DFT results

6H-perovskite Ba$_3$ScIr$_2$O$_9$, neutral O vacancy (VO), in the oxygen-rich limit by r2SCAN -> defect formation energy 3.19 eV
Ba$_2$Zr$_6$BCl$_{17}$ (space group I4/m, No. 87), neutral Cl vacancy (VCl), in the chlorine-rich limit by r²SCAN+rVV10 -> defect formation energy 4.23 eV
Zn3CrN4 (space group Pmn21), neutral N vacancy, N-rich by r2SCAN -> defect formation energy 1.91 eV
ordered Sr$_{0.5}$Ca$_{0.5}$N (space group C2/m, No. 12), neutral N vacancy (VN), in the nitrogen-rich limit by r2SCAN -> defect formation energy 1.78 eV
ordered In$_{0.25}$Ga$_{0.75}$Se (space group P3m1, No. 156), neutral Se vacancy (VSe), in the selenium-rich limit by r²SCAN+rVV10 -> defect formation energy 1.76 eV
Sc$_4$AgCd$_3$ (space group P4/mmm, No. 123), neutral Sc vacancy (VSc), in the scandium-rich limit by r2SCAN -> defect formation energy 1.53 eV
Chevrel-phase NaMo$_6$Se$_8$, neutral Se vacancy (VSe), in the selenium-rich limit by r2SCAN -> defect formation energy 2.63 eV
ordered In$_{0.75}$Al$_{0.25}$Sb (space group P$\bar{4}$3m, No. 215), neutral Al vacancy (VAl), in the aluminum-rich limit by r²SCAN+rVV10 -> defect formation energy 2.56 eV
Mg$_2$ScSbO$_6$ (space group R3, No. 146), neutral Sb vacancy (VSb), in the antimony-rich limit by r²SCAN+rVV10 -> defect formation energy 12.22 eV
SrBi$_2$O$_6$ (space group P$\bar{3}$1m, No. 162), neutral Bi vacancy (VBi), in the bismuth-rich limit by r2SCAN -> defect formation energy 7.24 eV
LaAgBi$_2$ (space group P4/nmm, No. 129), neutral Bi vacancy (VBi), in the bismuth-rich limit by r²SCAN+rVV10 -> defect formation energy 1.15 eV
CaMg$_3$Si$_4$O$_{12}$ (space group C2, No. 5), neutral Si vacancy (VSi), in the silicon-rich limit by r2SCAN -> defect formation energy 12.75 eV
Ag$_2$In$_2$Se$_3$S (space group C2, No. 5), neutral Ag vacancy (VAg), in the silver-rich limit by r²SCAN+rVV10 -> defect formation energy 0.79 eV
Hf$_4$Al$_3$C$_6$ (space group P6$_3$/mmc, No. 194), neutral C vacancy (VC), in the carbon-rich limit by r2SCAN -> defect formation energy 1.97 eV
CuAlTeSe (space group I212121), neutral Te vacancy, Te-rich by r²SCAN+rVV10 -> defect formation energy 2.84 eV
spinel MgRh$_2$O$_4$ (space group Fd$\bar{3}$m, No. 227), neutral O vacancy (VO), in the oxygen-rich limit by r2SCAN -> defect formation energy 3.47 eV
ilmenite-type calcium tin oxide, neutral O vacancy (VO), in the oxygen-rich limit by r2SCAN -> defect formation energy 4.76 eV
Y$_3$SnTe$_2$ (space group C2/c, No. 15), neutral Te vacancy (VTe), in the tellurium-rich limit by r²SCAN+rVV10 -> defect formation energy 4.36 eV
K2AuBi (space group Cmcm), neutral Bi vacancy, Bi-rich by r²SCAN+rVV10 -> defect formation energy 2.59 eV
LuAuAl (space group P$\bar{6}$2m, No. 189), neutral Al vacancy (VAl), in the aluminum-rich limit by r2SCAN -> defect formation energy 1.92 eV
CaY$_3$Ti$_4$O$_{12}$ (space group Pm, No. 6), neutral O vacancy (VO), in the oxygen-rich limit by r2SCAN -> defect formation energy 6.44 eV
Ba3CdNb2O9 (space group P-3m1), neutral Nb vacancy, Nb-rich by r2SCAN -> defect formation energy 13.74 eV
BaYCuTe$_3$ (space group Cmcm, No. 63), neutral Te vacancy (VTe), in the tellurium-rich limit by r²SCAN+rVV10 -> defect formation energy 3.42 eV
Gd$_2$Pd$_2$In (space group P4/mbm, No. 127), neutral Pd vacancy (VPd), in the palladium-rich limit by r2SCAN -> defect formation energy 1.63 eV